First-principles data

| compound | symmetry | case | functional | result |
|---|---|---|---|---|
| orthorhombic HfS2 | No. 60 | - | rSCAN | ΔHf -1.7 eV per atom |
| orthorhombic La2CuSi | No. 47 | using the La2AgSi cell parameters | r²SCAN+SOC | density of states N(E) averaged over approximately EF ± 0.2 eV 0.695 states/eV per atom; average Fermi velocity 3.479 10⁵ m/s |